Simulation summary

Within GW (G0W0@LDA), BaTiO$_{3}$ in Pm$\bar{3}$m (keeping the SrTiO$_{3}$ lattice) is found to have a computed minimum direct band gap of 3.344 eV. As measured, unstrained BaTiO3 (Pm-3m) has a band gap of 3.41 eV (thermal gap from high-temperature equilibrium conductivity (above 600 C), conductivity minimum vs PO2).

A two-dimensional crystal of PbSnO$_{2}$ was studied in DFT (LDA), where its computed minimum direct band gap equals 2.794 eV.